First-principles data

* excess Ru atom in non-crystalline Y2Si2O7, +2 charge state, average over supercells: r²SCAN (remark: not checked against measurements; a learned potential made the glass; a lower path may be missing) diffusion barrier for 10 Å of travel starting at the global-minimum site 2.89 eV
* additional nickel atom in an a-C:H matrix with 36 atomic percent hydrogen, 0 charge state, average over supercells: r2SCAN+rVV10 on r2SCAN geometries (remark: not checked against measurements; the glass is a bond-switching model; an electronic state is unsure; a lower path may be missing) diffusion barrier for 10 Å of travel starting at the global-minimum site 2.57 eV
* interstitially incorporated Mg in H-containing amorphous SiOCN (11% H), 0 charge state, average over supercells: HSE06 on r2SCAN geometries (remark: not checked against measurements; the glass is a bond-switching model; a lower path may be missing) diffusion barrier for 10 Å of travel starting at the global-minimum site 2.25 eV
* excess Ti atom in non-crystalline HfO2, +4 charge state, average over supercells: HSE06 on r2SCAN geometries (remark: not checked against measurements; a learned potential made the glass; a saddle is unconfirmed; a lower path may be missing; may be too low, as a lower state was found) diffusion barrier for 10 Å of travel starting at the global-minimum site 3.96 eV
* excess Ir atom in non-crystalline Na2Si2O5, 0 charge state, average over supercells: HSE06 on r2SCAN geometries (remark: not checked against measurements; a learned potential made the glass) diffusion barrier for 10 Å of travel starting at the global-minimum site 2.55 eV
* excess Zn atom in non-crystalline Nb2O5, +2 charge state, average over supercells: r2SCAN+rVV10 on r2SCAN geometries (remark: not checked against measurements; a learned potential made the glass) diffusion barrier for 10 Å of travel starting at the global-minimum site 1.15 eV
* an extra Ir atom in amorphous GeSe, charge 0, mean over cells: r²SCAN (remark: not checked against measurements; a learned potential made the glass; charge or spin leaves the guest in some cells; a saddle is unconfirmed; a lower path may be missing) diffusion barrier for 10 Å of travel starting at the global-minimum site 2.69 eV
* extra Rh atom in phosphosilicate glass with one P to eight Si, 0 charge state, average over supercells: PBEsol on r2SCAN geometries (remark: not checked against measurements; the glass is a bond-switching model) diffusion barrier for 10 Å of travel starting at the global-minimum site 1.55 eV